When Rb2MgCl2Br2 in I4/mmm is calculated with SevenNet-l3i5 (machine-learned potential), the c44 is 2.66 GPa, the Poisson's ratio (Hill) is 0.333, the polycrystalline longitudinal elastic wave velocity v_l is 2.870 km/s, the polycrystalline shear wave velocity is 1.438 km/s and the Debye temperature from elastic constants is 151.2 K.